formula  system  functional  remark  energy of the segregated solute minus that of the solute on a substitutional site in bulk RuAl [eV]
Mn substituting for Al at the Σ5 (310)[001] symmetric tilt grain boundary in CsCl-type RuAl  substituting on the most compressed Al site, one solute atom per 0.84 nm²  DFT (r2SCAN)  not checked against measurements  0.44